1. TiZr2TaSi4 [Pmm2]: MACE-MPA-0 (machine-learned potential) lowest optical phonon at the zone centre (negative if imaginary) 46.75 cm⁻¹
2. copper tantalum selenide [P-43m]: PBE volume 23.7 Å³ per atom
3. Ga3AlSb3As [R3m]: MACE-MPA-0 (machine-learned potential) shear modulus (Hill average) 25.81 GPa, Young's modulus (Hill average) 66.21 GPa, elastic constant C11 90.97 GPa, elastic constant C12 33.30 GPa, elastic constant C13 27.04 GPa, elastic constant C33 100.4 GPa
4. CdZnNb2S7 [C2]: PET-OMat-S+D3(BJ) (machine-learned potential) volume 23.5 Å³ per atom